| Compound | System | Theory | Remark | Result |
|---|---|---|---|---|
| W (110), bare | reaction [C5H7O2]* + HfCpCl3 → Cl* + [C5H7O2]Hf(C5H5)Cl2* (HfCpCl3 = trichloro(cyclopentadienyl)hafnium) at a full inhibitor layer of acetylacetone (enol) (bound by Hacac → C5H7O2* + ½ H2; 2.7 per nm²), 1.48 nm² cell, gas at 10 Pa | transition-state theory on rev-vdW-DF2//r2SCAN+rVV10 | not checked against measurements; from a constrained structure, not a true saddle; with estimated vibrations | Arrhenius activation energy E_a with the adsorbed state as initial state, T = 250 °C 1.94 eV; log10 of the forward rate constant from the adsorbed state (s⁻¹) at 250 °C -6.5; log10 of the reverse rate constant in s⁻¹ at 250 °C 0.5; log₁₀ of the forward reaction rate per surface site (s⁻¹) at 250 °C, back reaction ignored -16.7 |
| Cu (111), bare | reaction [C2H3O2]* + AlMe2(OiPr) → Me* + [C2H3O2]AlMe(OiPr)* (AlMe2(OiPr) = isopropoxodimethylaluminium) at a full inhibitor layer of acetic acid (bound by AcOH → C2H3O2* + ½ H2; 6.7 per nm²), less one molecule per cell,, 1.48 nm² cell, gas at 10 Pa | transition-state theory on optB88-vdW//r2SCAN+rVV10 | not checked against measurements; with estimated vibrations | Arrhenius activation energy E_a with the adsorbed state as initial state, T = 250 °C 0.64 eV; log10 of the forward rate constant from the adsorbed state (s⁻¹) at 250 °C 6.9; log10 of the reverse rate constant in s⁻¹ at 250 °C -1.3; log₁₀ of the forward reaction rate per surface site (s⁻¹) at 250 °C, back reaction ignored 3.9 |
| a-Si3N4 with 4.3 NH2/nm² and 4.3 NH/nm² | reaction N-H* + SiHCl3 → N-SiHCl2* + HCl, 1.16 nm² cell, gas at 10 Pa | transition-state theory on r2SCAN+rVV10 | this method missed its lab check on sticking probabilities; includes a surface proton's move; its edge-sharing tetrahedra may be unusually reactive; one patch of a glass that a learned potential made; the slab has a lower form | Arrhenius activation energy E_a with the adsorbed state as initial state, T = 250 °C 0.45 eV; log10 of the pre-exponential factor for the reaction from the adsorbed state in s⁻¹ at 250 °C 12.8; log10 of the forward rate constant from the adsorbed state (s⁻¹) at 250 °C 8.4 |
| Mo (110), bare | reaction [C4H9O3P]H* + Mo(NtBu)2(NMe2)2 → [C4H9O3P]Mo(NtBu)2(NMe2)* + HNMe2 (Mo(NtBu)2(NMe2)2 = bis(tert-butylimido)bis(dimethylamido)molybdenum) at a full inhibitor layer of butylphosphonic acid (bound by BuPO3H2 → PC4H10O3* + ½ H2; 5.9 per nm²), less one molecule per cell,, 1.54 nm² cell, gas at 10 Pa | transition-state theory on r2SCAN+rVV10 | not checked against measurements; from a constrained structure, not a true saddle; the reference layer relaxed to a lower form; with estimated vibrations | Arrhenius activation energy E_a with the adsorbed state as initial state, T = 250 °C 4.48 eV; log10 of the pre-exponential factor for the reaction from the adsorbed state in s⁻¹ at 250 °C 9.5; log10 of the forward rate constant from the adsorbed state (s⁻¹) at 250 °C -33.6; log10 of the reactive uptake coefficient at 250 °C -47.9 |
| OH-terminated amorphous HfO2 (6.7 OH nm⁻²) | reaction [C5H7O2]* + HfCp2Me2 → Me* + [C5H7O2]Hf(C5H5)2Me* (HfCp2Me2 = bis(cyclopentadienyl)dimethylhafnium) at a full inhibitor layer of acetylacetone (enol) (bound by Hacac + OH* → C5H7O2* + H2O; 3.3 per nm²), 1.19 nm² cell, gas at 10 Pa | transition-state theory on HSE06-D3(BJ)//r2SCAN+rVV10 | not checked against measurements; a higher saddle may lie on the way; an unconfirmed saddle; one patch of a glass that a learned potential made; with estimated vibrations | Arrhenius activation energy E_a with the adsorbed state as initial state, T = 250 °C 1.83 eV; log10 of the forward rate constant from the adsorbed state (s⁻¹) at 250 °C -6.3; log₁₀ of the forward reaction rate per surface site (s⁻¹) at 250 °C, back reaction ignored -14.4 |
| bare TiN(100) | reaction [C6H5S]* + Ru(tmm)(CO)3 → [C6H5S]Ru(tmm)(CO)2* + CO (Ru(tmm)(CO)3 = tricarbonyl(trimethylenemethane)ruthenium) at a full inhibitor layer of benzenethiol (bound by PhSH → C6H5S* + ½ H2; 2.8 per nm²), 1.78 nm² cell, gas at 10 Pa | transition-state theory on optB88-vdW//r2SCAN+rVV10 | not checked against measurements; a higher saddle may lie on the way; a spectator ligand has slipped on or left its metal; an unconfirmed saddle; its electronic state is in doubt; with estimated vibrations | Arrhenius activation energy E_a with the adsorbed state as initial state, T = 250 °C 1.37 eV; log10 of the forward rate constant from the adsorbed state (s⁻¹) at 250 °C -1.9 |
| bare C54-TiSi2(001) slab | reaction BuPO3H2 → O2P(OH)Bu* + H* (by O-H scission; BuPO3H2 = butylphosphonic acid), 1.57 nm² cell, gas at 10 Pa | transition-state theory on optB88-vdW//r2SCAN+rVV10 | r2SCAN+rVV10 missed its lab check on sticking probabilities; the slab has a lower form | Arrhenius activation energy E_a with the adsorbed state as initial state, T = 250 °C 0.38 eV; log10 of the forward rate constant from the adsorbed state (s⁻¹) at 250 °C 10.1; log10 of the reactive uptake coefficient at 250 °C 0.0 |
| Ru (0001), bare | reaction Ru(tmm)(CO)3 → C7H5O3Ru* + H* (by C-H scission; Ru(tmm)(CO)3 = tricarbonyl(trimethylenemethane)ruthenium) at a full inhibitor layer of pentanenitrile (bound by BuCN → C5H8N* + ½ H2; 2.5 per nm²), less one molecule per cell,, 1.57 nm² cell, gas at 10 Pa | transition-state theory on r2SCAN+rVV10 | not checked against measurements; with estimated vibrations | Arrhenius activation energy E_a with the adsorbed state as initial state, T = 250 °C 0.47 eV; log10 of the pre-exponential factor for the reaction from the adsorbed state in s⁻¹ at 250 °C 13.1; log10 of the forward rate constant from the adsorbed state (s⁻¹) at 250 °C 8.5; log10 of the reverse rate constant in s⁻¹ at 250 °C 8.6; log10 of the reactive uptake coefficient at 250 °C 0.0 |
| amorphous SiO2 with 4.1 OH per nm² | reaction [C5H13O2Si]* + Ru(dmbd)(CO)3 → [C5H13O2Si]Ru(dmbd)(CO)2* + CO (Ru(dmbd)(CO)3 = tricarbonyl(2,3-dimethylbutadiene)ruthenium) at a full inhibitor layer of trimethoxy(propyl)silane (bound by Si(nPr)(OMe)3 + H* → SiC5H13O2* + CH4O; 2.8 per nm²), 1.45 nm² cell, gas at 10 Pa | transition-state theory on optB88-vdW//r2SCAN+rVV10 | not checked against measurements; one patch of a glass that a learned potential made; the slab has a lower form; with estimated vibrations | Arrhenius activation energy E_a with the adsorbed state as initial state, T = 250 °C 1.93 eV; log10 of the forward rate constant from the adsorbed state (s⁻¹) at 250 °C -7.6; log10 of the reverse rate constant in s⁻¹ at 250 °C 10.5; log10 of the reactive uptake coefficient at 250 °C -19.6 |
| OH-terminated amorphous Al2O3 (7.2 OH nm⁻²) | reaction [C6H5O]* + MoCl5 → Cl* + [C6H5O]MoCl4 at a full inhibitor layer of phenol (bound by phenol + OH* → C6H5O* + H2O; 3.6 per nm²), 1.11 nm² cell, gas at 10 Pa | transition-state theory on HSE06-D3(BJ)//r2SCAN+rVV10 | not checked against measurements; from a constrained structure, not a true saddle; its electronic state is in doubt; one patch of a glass that a learned potential made; the constraint may raise the top; the products lie above the transition state; the slab has a lower form; with estimated vibrations | Arrhenius activation energy E_a with the adsorbed state as initial state, T = 400 °C 0.98 eV; log10 of the forward rate constant from the adsorbed state (s⁻¹) at 400 °C 3.0; log10 of the reactive uptake coefficient at 400 °C -8.9 |
| Co (0001), bare | reaction Ru(EtCp)2 → C14H17Ru* + H* (by C-H scission; Ru(EtCp)2 = bis(ethylcyclopentadienyl)ruthenium) at a full inhibitor layer of ethanol (bound by EtOH → C2H5O* + ½ H2; 5.4 per nm²), less one molecule per cell,, 1.47 nm² cell, gas at 10 Pa | transition-state theory on optB88-vdW//r2SCAN+rVV10 | not checked against measurements; an unconfirmed saddle; the reference layer relaxed to a lower form; with estimated vibrations | Arrhenius activation energy E_a with the adsorbed state as initial state, T = 250 °C 1.33 eV; log10 of the forward rate constant from the adsorbed state (s⁻¹) at 250 °C 0.3; log10 of the reverse rate constant in s⁻¹ at 250 °C 6.2; log10 of the reactive uptake coefficient at 250 °C -11.6 |
| Mo native oxide, modeled as a-MoO3 with 4.1 OH/nm² | reaction O-H* + MoO2Cl2 → O-MoO2Cl* + HCl at a full inhibitor layer of (dimethylamino)trimethylsilane (bound by SiMe3(NMe2) + H* → SiC3H9* + C2H7N; 2.7 per nm²), 1.46 nm² cell, gas at 10 Pa | transition-state theory on r2SCAN+rVV10 | not checked against measurements; a surface atom is drawn up, over an unknown barrier; from a constrained structure, not a true saddle; one patch of a glass that a learned potential made; the products lie above the transition state; with estimated vibrations | Arrhenius activation energy E_a with the adsorbed state as initial state, T = 400 °C 0.32 eV; log10 of the pre-exponential factor for the reaction from the adsorbed state in s⁻¹ at 400 °C 13.2; log10 of the forward rate constant from the adsorbed state (s⁻¹) at 400 °C 10.8; log10 of the reactive uptake coefficient at 400 °C -3.7 |